Computed values

gaseous Ni(OH)(dmap)⁻, doublet, anion of: (1-dimethylamino-2-propoxo)(hydroxo)nickel by ωB97X-D3(BJ) -> center-to-ligand d_min(Ni–O) 1.890 Å, largest Ni–O separation between centre and ligand 1.952 Å, distance between the nickel and nitrogen atoms 2.166 Å, minimum bond angle θ(N–Ni–O) 84 degrees, ∠(N–Ni–O)_max 108 degrees, θ_O-Ni-O 167 degrees